DFT results

crystal  space group  functional  remark  result
Ru2ZnSi  Fm-3m  DFT-r2SCAN  -  reflectance (450 nm) 42 %; reflectance (550 nm) 30 %; reflectance (633 nm) 43 %; reflectance (650 nm) 54 %
La2Rh2Bi  P4/mbm  DFT-r2SCAN  metallic, and in good metals electrons carry most of the heat  bulk over shear modulus 3.93; longitudinal sound speed 3.51 km/s; transverse sound speed 1.53 km/s; mean sound speed 1.73 km/s; Debye temperature 178 K; minimum lattice thermal conductivity 0.44 W/(m K)